Calculated properties

crystal; space group; case; theory; result
In3AlAs2Sb2; Pmm2; -; r²SCAN0; computed direct band gap 1.454 eV
cubic spinel zinc gallium oxide; -; [111] axis strained uniaxially by -0.5%; hybrid DFT (HSE06); computed direct band gap 4.599 eV
Li2TeIBr5; Cm; [100] axis strained uniaxially by -1%; HSE06+D3; lowest Γ-point phonon frequency excluding acoustic modes (imaginary reported as negative) 54.04 cm^-1
Hf3Se2Te4; P-3m1; -; r²SCAN+D3(BJ); lowest Γ-point phonon frequency excluding acoustic modes (imaginary reported as negative) 17.39 cm^-1